First-principles data

DD-PBE0 on HSE06 geometries run on α-Al2O3 (space group R-3c), Zn on Al's site next to Zr on Al's site, charge -1, spin 1/2, about C1 symmetry, nucleus: Al with 6 O at 1.81 to 2.00 Å, 3.29 Å from the atom with the most spin finished: ²⁷Al quadrupolar coupling constant = -4.24 MHz, net unpaired spin inside the atomic Voronoi polyhedron = 0.005 electrons
r2SCAN on HSE06 geometries run on wurtzite AlN (space group P63mc), Ga on Al's site next to a vacancy of Al, charge -1, spin 1, about C1 symmetry, nucleus: Al with 4 N at 1.87 to 1.89 Å, 1.87 Å from the atom with the most spin finished: ²⁷Al quadrupolar coupling constant = 2.94 MHz, net unpaired spin inside the atomic Voronoi polyhedron = -0.002 electrons